Q: What does r²SCAN+rVV10 give for a (130)-oriented surface of Cs4Fe3AuAl3H18 (P-1) (NSP calculation) (remark: may be polar)?
A: The surface energy is 0.29 J/m^2.

Task: estimate the PBEsol result for a (21-31)-oriented surface of Ti3Co3BeB2 (P-62m) (NSP calculation).
Answer: surface energy 3.23 J/m^2